DFT results

MnTi4Te4 [I4/m, No. 87] / DFT-r2SCAN (remark: doubtful: it includes the strain energy of another functional's geometry) / energy of mixing from Ti5Te4 and Mn5Te4 in the I4/m structure: -64.76 meV/atom
TiMn4Te4 [I4/m] / DFT-r2SCAN (remark: doubtful: it includes the strain energy of another functional's geometry) / energy of mixing from Ti5Te4 and Mn5Te4 in the I4/m structure: -129.6 meV/atom